* α-cristobalite SiO2(101) with 4.9 single silanols per nm², surface O atom (bonded to Si, and to Mo of the adsorbate; 0.3 Å below the adsorbate-free surface's top heavy atom) beside the adsorbed product of the step O-Mo(NtBu)2(NMe2)* → O-MoH(NtBu)2* + MeN=CH2 (earlier: Mo(NtBu)2(NMe2)2 binds at O-H and loses NMe2 as HNMe2), coverage 0.61 per nm²: PBEsol ΔSCF on r²SCAN+rVV10 geometries (remark: its lab check passed, but had no case like this; the product may have lower forms) core-level O 1s binding energy (from the vacuum level of the adsorbate-free surface, calibrated to one measured line) 536.59 eV, core-level O 1s binding-energy shift (relative to the substrate's own line) -1.35 eV